First-principles data

Q: What does rSCAN give for V$_{2}$WNbS$_{8}$ (space group P$\bar{6}$m2) (FM spin arrangement)?
A: The electronic DOS in a window of about ±0.4 eV centered on the Fermi energy is 0.271 states/eV per atom, the near-E$_{F}$ spin polarization is -7.45 % and the maximum site-projected spin moment is 0.993 μB.

Task: estimate the PET-MAD-S 1.6+D3(BJ) (machine-learned potential) result for Ga$_{3}$InSe$_{4}$ (space group P3m1).
Answer: E$_{form}$ -0.7 eV atom⁻¹

Q: What does LDA give for delta-TaN (space group Fm$\bar{3}$m)?
A: The electronic DOS in a window of about ±0.2 eV centered on the Fermi energy is 0.384 states/eV per atom and the Fermi-surface average of v$_{F}$ is 9.836 10⁵ m/s.

Task: estimate the LDA result for a 2D sheet of ZrSSe.
Answer: ionisation energy 6.2 eV

Q: What does MACE-MPA-0 (machine-learned potential) give for CoZn$_{4}$MgO$_{6}$ (space group P3m1) (remark: not the ground state)?
A: The compression modulus is 129 GPa.

Q: What does PBE give for Ga$_{2}$Pd$_{2}$Sm (space group I4/mmm)?
A: The E$_{form}$ is -0.7 eV atom⁻¹.

Task: estimate the r2SCAN result for AlGaAs$_{2}$ (space group P3m1).
Answer: volume per atom 23 Å3/atom

Task: estimate the PBEsol+D3(BJ) result for GeSi3O8 (space group P-4m2) (remark: doubtful: it includes the strain energy of another functional's geometry).
Answer: E$_{form}$ -2.4 eV atom⁻¹

Task: estimate the PBEsol result for Sn$_{2}$Si$_{3}$GeSb$_{8}$ (space group Pm).
Answer: electronic DOS in a window of about ±0.4 eV centered on the Fermi energy 0.355 states/eV per atom

Q: What does TPSS give for a 2D sheet of MoWS$_{4}$ (uniaxial ΔL/L$_{0}$ = +3% along the in-plane direction orthogonal to a shortest lattice vector)?
A: The EA is 4.2 eV.

Task: estimate the PBE result for Cu3In3Sb2 (space group Pmm2).
Answer: volume per atom 23 Å3/atom

Q: What does LDA give for AlGaP$_{2}$ (space group P3m1) (at 10 GPa)?
A: The relative volume change is -8.780 %.